DFT results

Crystal  Symmetry  Case  Theory  Remark  Result
Zn2Sn3O8  P63mc  neutral Zn vacancy (4-fold site), 26-atom cell  DFT-LDA  -  net magnetic moment of the simulation cell (spin only) 2 μ_B; largest local spin magnetic moment μ_spin 0.514 μ_B
CrTaO4  Cmmm  Sn substituting for Ta, under -3% of biaxial strain in the (001) plane ({001} on the underlying tetragonal axes), 1 in 4  GGA-PBEsol  -  net magnetic moment of the simulation cell (spin only) 11 μ_B; largest local spin magnetic moment μ_spin 2.800 μ_B
alpha-Ga2O3  R-3c  As substituting for O, 8.33% As  DFT-LDA  -  net magnetic moment of the simulation cell (spin only) 0.986 μ_B; largest local spin magnetic moment μ_spin 0.295 μ_B
AlIn3P3Sb  R3m  neutral antimony vacancy, 32-atom cell  r²SCAN  doubtful: the moment doesn't fit the electron count, so bands are partly filled on this k-mesh  net magnetic moment of the simulation cell (spin only) 0.779 μ_B; largest local spin magnetic moment μ_spin 0.087 μ_B
tetragonal zirconia  -  nitrogen at the oxygen position, 1 in 16  GGA-PBEsol  -  net magnetic moment of the simulation cell (spin only) 1 μ_B; largest local spin magnetic moment μ_spin 0.426 μ_B
HfS3 (hafnium trisulfide)  P2_1/m  vanadium at the hafnium position, under +1.5% of biaxial strain in the (001) plane, 1 in 8  PBE+D3(BJ)  -  net magnetic moment of the simulation cell (spin only) 1 μ_B; largest local spin magnetic moment μ_spin 1.048 μ_B
CdSbS2Br  C2/m  neutral antimony vacancy, 30-atom cell  GGA-PBE  doubtful  net magnetic moment of the simulation cell (spin only) 0.952 μ_B
Ti3VO8  Cmmm  neutral Ti vacancy (site 1 of 2), 24-atom cell  r²SCAN  -  net magnetic moment of the simulation cell (spin only) 1.901 μ_B; largest local spin magnetic moment μ_spin 0.320 μ_B
InScN2  R-3m  titanium at the scandium position, 1 in 7  DFT-LDA  doubtful  net magnetic moment of the simulation cell (spin only) 0.333 μ_B; largest local spin magnetic moment μ_spin 0.177 μ_B
InGa3Se2S2  P3m1  Pb substituting for Ga (next to 1 In and 3 Se), 1 in 12  GGA-PBE  doubtful: the moment doesn't fit the electron count, so bands are partly filled on this k-mesh  net magnetic moment of the simulation cell (spin only) 0.620 μ_B; largest local spin magnetic moment μ_spin 0.061 μ_B
beta-Si3N4  P63/m  Sb substituting for Si, 1 in 18  GGA-PBEsol  -  net magnetic moment of the simulation cell (spin only) 1 μ_B; largest local spin magnetic moment μ_spin 0.152 μ_B
CdMgSSe  Pmm2  neutral magnesium vacancy (site 1 of 3), 24-atom cell  GGA-PBEsol  doubtful: the moment doesn't fit the electron count, so bands are partly filled on this k-mesh  net magnetic moment of the simulation cell (spin only) 0.762 μ_B; largest local spin magnetic moment μ_spin 0.114 μ_B
GeSi5N8  Pm  neutral nitrogen vacancy (site 5 of 8), 28-atom cell  HSE  doubtful  net magnetic moment of the simulation cell (spin only) 0.012 μ_B; largest local spin magnetic moment μ_spin 0.001 μ_B
Mo3WSe2Te6  P-6m2  iodine at the selenium position, 1 in 6  WC  doubtful: the moment doesn't fit the electron count, so bands are partly filled on this k-mesh  net magnetic moment of the simulation cell (spin only) 0.611 μ_B; largest local spin magnetic moment μ_spin 0.114 μ_B
BN (boron nitride)  Cmc2_1  neutral hydrogen in an interstitial position, under +1.6% of biaxial strain in the (11-20) plane, 32-atom cell  GGA-PBE  -  net magnetic moment of the simulation cell (spin only) 1 μ_B; largest local spin magnetic moment μ_spin 0.145 μ_B
Ga4Se3S  P3m1  mercury at the gallium position (site 2 of 4), 1 in 16  DFT-LDA  doubtful: the moment doesn't fit the electron count, so bands are partly filled on this k-mesh  net magnetic moment of the simulation cell (spin only) 0.556 μ_B; largest local spin magnetic moment μ_spin 0.029 μ_B
LaKSiS4  P2_1/m  chlorine at the sulfur position (site 3 of 3), 12.5% Cl  r²SCAN  -  net magnetic moment of the simulation cell (spin only) 1 μ_B; largest local spin magnetic moment μ_spin 0.198 μ_B
NiMnF4  Cmmm  copper at the nickel position, 1 in 4  GGA-PBEsol  -  net magnetic moment of the simulation cell (spin only) 13 μ_B; largest local spin magnetic moment μ_spin 3.965 μ_B
Al4LiNa3O8  C2  neutral sodium vacancy (site 2 of 2), 32-atom cell  GGA-PBE  -  net magnetic moment of the simulation cell (spin only) 1 μ_B; largest local spin magnetic moment μ_spin 0.148 μ_B
GeBiSbTe4  -  tin at the antimony position in a sheet, 1 in 4  GGA-PBEsol  doubtful  net magnetic moment of the simulation cell (spin only) 0.178 μ_B; largest local spin magnetic moment μ_spin 0.012 μ_B
HgCd2STe2  P3m1  bismuth at the tellurium position (next to 1 Cd and 3 Hg), 1 in 8  HSE  doubtful  net magnetic moment of the simulation cell (spin only) 0.018 μ_B; largest local spin magnetic moment μ_spin 0.003 μ_B
GaInCu2O4  Pmma  neutral copper vacancy (site 2 of 2), 32-atom cell  GGA-PBEsol  -  net magnetic moment of the simulation cell (spin only) 1 μ_B; largest local spin magnetic moment μ_spin 0.138 μ_B
Hg6SSe2Te3  P3m1  neutral Se vacancy (site 2 of 2), 36-atom cell  GGA-PBEsol  doubtful  net magnetic moment of the simulation cell (spin only) 0.179 μ_B; largest local spin magnetic moment μ_spin 0.029 μ_B
Ga6PAs2Sb3  Pm  neutral gallium vacancy (site 4 of 6), 24-atom cell  GGA-PBE  doubtful  net magnetic moment of the simulation cell (spin only) 0.163 μ_B; largest local spin magnetic moment μ_spin 0.020 μ_B